Calculated properties

At the level of a mean-field microkinetic model on optB88-vdW//rev-vdW-DF2 (worse than guessing on published processes), ABC-type thermal ALD of RuAl (A = Ru(CO)₅, B = Al(N(CH₃)₂)3, C = H₂) on RuAl(100) with Al termination (doses: 10 Pa for 2 s then 100 Pa for 10 s then 100 Pa for 10 s, with 5 s purges) (remark: this model missed its lab check; growth from the precursor alone may be false; the model has no sink for the precursor's carbon, so any that stays limits growth; no growth of RuAl, with solid C favoured; that may be false, as this functional puts deposition too far uphill; the co-reactant alone keeps depositing its own metal) shows a net Al GPC at 300 °C of -0.0054 atoms/nm².
According to a mean-field microkinetic model on r2SCAN+rVV10//rev-vdW-DF2 (worse than guessing on published processes), thermal ALD of ZrAl3 on Al-terminated D023-ZrAl3(110) from ZrCpCl3, then Al(N(CH3)2)3, then H2 (doses: 10 Pa for 2 s then 100 Pa for 10 s then 100 Pa for 10 s, with 5 s purges) (remark: this model missed its lab check; the model has no sink for the precursor's carbon, so any that stays limits growth; saturation is unsure, as dense layers rebuild the surface; the cycles deposit an excess of the co-reactant's metal, with solid AlN favoured) has a net Al GPC at 400 °C of 3.4 atoms/nm² and a net Zr GPC at 400 °C of 0.026 atoms/nm².
At the level of a mean-field microkinetic model on optB88-vdW//rev-vdW-DF2 (worse than guessing on published processes), Ni₂Al₃-on-Ni₂Al₃(101̄1) thermal ALD (Al-terminated starting surface, NiCl₂ pulse, then AlI₃ pulse, then H₂ pulse) (doses: 10 Pa for 2 s then 100 Pa for 10 s then 100 Pa for 10 s, with 5 s purges) (remark: this model missed its lab check; growth may be false or begin too cold, as the functionals may put it too far downhill; growth from the precursor alone may be false; no growth of Ni2Al3) shows a net Al GPC at 100 °C of 0.00 atoms/nm² and a net Ni GPC at 100 °C of 0.00 atoms/nm².
According to a mean-field microkinetic model on r2SCAN+rVV10//rev-vdW-DF2 (worse than guessing on published processes), thermal ALD of NiAl on Al-terminated NiAl(100) from Ni(dmap)2, then AlI3, then H2 (doses: 10 Pa for 2 s then 100 Pa for 10 s then 100 Pa for 10 s, with 5 s purges, dmap: 1-dimethylamino-2-propoxide) (remark: this model missed its lab check; growth from the precursor alone may be false; the precursor already loosens a ligand as it lands; the model has no sink for the precursor's carbon, so any that stays limits growth; saturation is unsure, as dense layers rebuild the surface; unlimited, CVD-like growth from an endless supply of gas, off the film's composition, with solid C favoured; not yet steady) has a net Al GPC at 100 °C of 0.00 atoms/nm², a net Ni GPC at 100 °C of 8.5 atoms/nm², a net Al GPC at 300 °C of 0.031 atoms/nm² and a net Ni GPC at 300 °C of 55000 atoms/nm².
At the level of a mean-field microkinetic model on r2SCAN+rVV10//rev-vdW-DF2 (worse than guessing on published processes), thermal ALD of CuAl2 on Al/Cu-terminated θ-CuAl2(101) from [Cu(Me-amd)]2, then AlI3, then H2 (doses: 10 Pa for 2 s then 100 Pa for 10 s then 100 Pa for 10 s, with 5 s purges, Me-amd: N,N'-dimethylacetamidinate) (remark: this model missed its lab check; growth from the precursor alone may be false; the precursor already loosens a ligand as it lands; the model has no sink for the precursor's carbon, so any that stays limits growth; saturation is unsure, as dense layers rebuild the surface; no growth of CuAl2, with solid AlN favoured; that may be false, as this functional puts deposition too far uphill; a gap in growth may be false, as a full layer can jam in the model) shows a net Al GPC at 300 °C of -0.0055 atoms/nm² and a net Cu GPC at 300 °C of 0.019 atoms/nm².